When the gas-phase addition MoO2F2 + H2 → Mo(OH)2F2 is calculated with PW6B95-D3(BJ)//ωB97X-D3(BJ) (remark: not checked against measurements), the molar reaction enthalpy Δ_rH at T = 298 K is 47.0 kJ mol⁻¹.

We ran HSE06 on an O vacancy with added H near the interface of amorphous Al2O3 on amorphous InGaZnO4 (0.4 Å into the amorphous Al2O3 from interface 2) (remark: one site in one model; one charge is only metastable; the passivant doesn't stay bonded at the defect; includes a wider rearrangement of the stack; an unsure charge correction; this method missed its lab check) and found that its thermodynamic charge-state transition energy (+3/+2) measured from the valence band top of amorphous InGaZnO4 is 4.23 eV and its thermodynamic charge-state transition energy (+3/+1) measured from the valence band top of amorphous InGaZnO4 is 3.21 eV.

We ran r2SCAN-D4//ωB97X-D3(BJ) on the gas-phase addition of HCl to RuOF4 to form Ru(OH)ClF4 (remark: not checked against measurements; a structure keeps a stray imaginary mode; spin-contaminated) and found that its 298 K activation enthalpy for the singlet channel measured from the separated-reactant asymptote is 95.2 kJ mol⁻¹.

We ran HSE06-D3//r2SCAN+rVV10 on NF3 adsorbed on Si(100)-(2×1), with one NH2 and one H on each dimer, and every NH2 on the same side of the row (coverage 0.85 per nm², intact) (remark: not checked against measurements; at best metastable, as a reacted form is lower in r2SCAN+rVV10) and found that its ΔE_ads (negative means binding) is -0.13 eV.

We ran PBEsol (partly with r2SCAN force constants) + T-matrix and Boltzmann transport on Cu substituting for Mg in magnesium monoxide (Fm-3m) ([defect] = 1×10²⁰ cm⁻³, q = -1, ignoring scattering from mobile carriers) (remark: the same calculation in r2SCAN missed its lab check on dopants that give free carriers) and found that its κ_lat at 300 K with the defects modeled as pure mass disorder is 46.3 W/mK.

When perovskite CaTiO3:Hf (6 Hf_Ti per 8 f.u.) (one special quasirandom structure, stress-free geometry, space group P1, pseudocubic a ≤ b ≤ c, mechanically clamped single domain at 0 K) is calculated with r2SCAN+rVV10 with PBEsol's Born charges and ε∞ (remark: this method missed its lab check; the cell is polar, so this may be a frozen ferroelectric's response; r2SCAN+rVV10 overestimates undoped CaTiO3's permittivity), the mean zero-frequency dielectric permittivity ε(0) is 35.3, the total (electronic + ionic) dielectric constant along a is 47.3, the static relative permittivity along the b axis is 33.9 and the c-axis static κ is 24.8.

When Y substituting for Be in wurtzite beryllium monoxide (P63mc) is calculated with DD-RSH-CAM, the minimum Y–O interatomic distance in charge state -2 is 2.10 Å, the Y off-site displacement, q = -2 is 0.43 Å, the minimum Y–O interatomic distance in charge state -3 is 2.09 Å, the Y off-site displacement, q = -3 is 0.42 Å, the minimum Y–O interatomic distance in charge state -5 is 2.09 Å and the Y off-site displacement, q = -5 is 0.32 Å.

When an In atom (with a share of the trapped electrons; neighbours O at 2.14, 2.32, 2.46 and 2.47 Å; nearest metal Zn at 3.04 Å; 2.65 Å from the defect) at interstitial H (charge -1; as a hydroxyl; nearest metals Zn at 2.3 Å, Zn at 2.5 Å, Zn at 2.6 Å, In at 2.7 Å and Ga at 3.3 Å) in a-InGaZnO4 is calculated with HSE06 on r2SCAN geometries (remark: such values missed their lab check, which had only other elements; a learned potential made the glass; it may ionize in a larger cell; metals trap two of the electrons, and in HSE06 such forms are almost never as stable as charge +1), the ¹¹⁵In C_Q is -436 MHz and the asymmetry parameter η of the electric field gradient tensor is 0.55.

When the second transition state in the aqueous oxidation of the Si-Si bond of Si(SiH3)F2-SiH3 (a cluster model of silicon) by H2O2 with HCl (3 further explicit waters, etchant at 1 mol/L, its parts already together, multistep oxidation; at this point: Si-O forms, Si-Si breaks, O-O breaks and H transfer) is calculated with ωB97M-V/SMD//B3LYP-D4, the WBI of the Si–Si bond to the leaving group is 0.76, the charge of the central Si in Knizia's intrinsic atomic orbital scheme is 1.25 e and the IAO charge on the leaving Si is 0.34 e.

We ran r2SCAN+rVV10 on one Pd atom on unsupported monolayer 1H-MoS2 with a 21.8° tilt boundary of pentagon-heptagon pairs, S-S bonded (activated state for permeation through the membrane) and found that its normal distance to the central plane of the 2D layer is 0.58 Å, its Bader effective charge of Pd, positive for electron loss is 0.10 e, its Hirshfeld moment on Pd is 0.10 μB, its net spin magnetization is 2 μB, its shortest Pd–S interatomic distance is 2.25 Å and its shortest Pd–Mo interatomic distance is 2.63 Å.

We ran a mean-field microkinetic model on optB88-vdW//rev-vdW-DF2 (worse than guessing on published processes) on NiSi2 deposition on Si-terminated NiSi2(111) by thermal ALD with alternating exposures to first (η⁵-C5H5)Ni(η³-C3H5) and then SiH2I2 (doses: 10 Pa for 2 s then 100 Pa for 10 s, with 5 s purges) (remark: this model missed its lab check; growth from the precursor alone may be false; the model has no sink for the precursor's carbon, so any that stays limits growth; some by-products' volatility is assumed; no growth of NiSi2, with solid SiC favoured; that may be false, as this functional puts deposition too far uphill) and found that its net Ni deposition per ALD cycle at 100 °C is 0.00 atoms/nm² and its net Si deposition per ALD cycle at 100 °C is 0.00 atoms/nm².

We ran ωB97M-V//ωB97X-D3(BJ) on dissociative ionization of gaseous IrF5 into IrF4 + F⁺ + 2 e⁻ by electron impact (remark: not checked against measurements; includes a large, rough spin-orbit shift) and found that its thermodynamic threshold (T = 0 K) is 19.31 eV.

We ran RPBE + defect scattering theory on Ni on Si's site in TiSi2 (Cmcm) (the 4c Si site whose nearest neighbor is Si at 2.51 Å) (remark: not checked against measurements) and found that its isotropic average of the dilute-limit defect resistivity per at.% is 48.3 μΩ cm per at.%.

We ran scalar-relativistic Hartree-Fock on an isolated system of one neutral cadmium atom and one neutral platinum atom (lowest state identified, atoms colliding head-on, vs. initial relative kinetic energy) (remark: not checked against measurements) and found that its distance of closest approach at 300 eV is 0.998 Å, its distance of closest approach at 1000 eV is 0.749 Å and its distance of closest approach at 3000 eV is 0.552 Å.

We ran r2SCAN on N on O's site in amorphous In-Ga-Zn oxide (In:Ga:Zn = 1:2:1) (at an O site originally bonded to Ga at 1.84 Å, Zn at 1.92 Å, In at 2.10 Å) (remark: a learned potential made the glass; not checked against measurements, and a related check on crystals missed; a single hole may be bound too weakly; one site in one model; includes a lasting rearrangement of the glass) and found that its (0/-) defect level below the bottom of the conduction band is 0.20 eV and its (0/-) defect level above the top of the valence band is 1.47 eV.

We ran ωB97M-V//r2SCAN+rVV10 on the reaction O-AlMe(OiPr)* → O-AlMe(OH)* + MeCH=CH2 (alkene elimination; following O-H* + AlMe2(OiPr) → O-AlMe(OiPr)* + CH4; the grafted Al is bonded to one O and one OH of the surface) on α-cristobalite SiO2(101) with 4.9 single silanols per nm² (1.63 nm² cell) (remark: not checked against measurements) and found that its activation energy E_a is 2.28 eV and its E_a,rev (from adsorbed products) is 1.37 eV.

When one H2 molecule on free-standing monolayer 1H-WSe2 with one Se vacancy in the upper face is calculated with HSE06-D3(BJ) on r2SCAN+rVV10 geometries (remark: r2SCAN+rVV10 missed its lab check on the few such cases measured; one such state, which may not be the lowest), the energy relative to the free gas (dissociated and chemisorbed) is -0.79 eV.

We ran PW6B95-D3(BJ)//ωB97X-D3(BJ) on the gas-phase reaction IrF6 + HCl → IrClF5 + HF (remark: the same calculation in ωB97M-V missed its lab check on transition metals' reaction enthalpies; strong spin-orbit coupling is left out) and found that its molar reaction enthalpy Δ_rH at T = 298 K is -39.6 kJ mol⁻¹.

When a C atom (bonded to 3 H and C; C-C 1.52 Å) of intact adsorbed Ru(EtCp)2 on clean (111) surface of iridium (areal coverage of 0.98 per square nanometer) is calculated with r2SCAN on r2SCAN+rVV10 geometries (remark: partly dissociated, with a bond stretched by over 18%; at best metastable, as a reacted form is lower; the hole is probably overscreened in this small cell), the final-state partial charge on C from Bader analysis, including the charge of the core hole is -1.12 e and the increase in the adsorbate's Bader electron population with the core hole (an overestimate of the charge transfer) is 0.36.

We ran HSE06 on interstitial Ag in m-hafnium(IV) oxide (total spin moment of 0 μB in the +1 charge state and 1 μB in the 0 charge state) (remark: one charge is never the lowest (negative U); such energies were too low in their lab check) and found that its vertical optical ionization energy, electron to the conduction band, initial charge state 0 is 1.82 eV.

When the reaction HfCp(NMe2)3 → C11H22HfN3* + H* (by C-H scission; HfCp(NMe2)3 = (cyclopentadienyl)tris(dimethylamido)hafnium) at a full inhibitor layer of pyridine (bound by pyridine → pyridine*; 2.5 per nm²) on bare ruthenium(0001) (1.57 nm² surface unit cell, gas-phase pressure of 10 Pa) is calculated with transition-state theory on optB88-vdW//r2SCAN+rVV10 (remark: not checked against measurements; an unconfirmed saddle; with estimated vibrations), the Arrhenius parameter E_a for the rate constant from the adsorbed state at 250 °C is 0.92 eV, the log k (base 10, k in s⁻¹) for the surface reaction from the adsorbed state at 250 °C is -0.5 and the log10 of the reactive uptake coefficient at 250 °C is -10.4.

When an O vacancy near the interface of a-Al2O3 on In2O3(001) in the bixbyite (Ia-3) structure (at a depth of 7.3 Å from interface 1 in bixbyite In2O3) is calculated with HSE06 (remark: one site in one model; shallow levels aren't counted), the charge state stable throughout the bixbyite In2O3 bandgap is 2 e.

We ran RPBE on a 6-atom copper cluster on oxygen-covered Mo(110) (1/2 monolayer, three-fold hollows, 2×1) (adsorption only, no surface reaction) (remark: the same calculation in r2SCAN+rVV10 missed its lab check; a larger cell may hold a lower, longer shape) and found that its energy of the heaped or upright form less the flat-lying form is -0.19 eV.

When the gas-phase reaction InH2(OEt) → InH2(OH) + C2H4 is calculated with CCSD(T)//PBE0-D3(BJ) (remark: not checked against measurements), the ΔH(298 K) of reaction is 47.6 kJ mol⁻¹.